- Al4 Ba7 Bi9 (Pmmn, orthorhombic): r2SCAN+rVV10 cell volume per atom 37.2 Å³ per atom
- K1 O14 P4 V2 (P$\bar{1}$, triclinic): r2SCAN+U cell volume per atom 13.5 Å³ per atom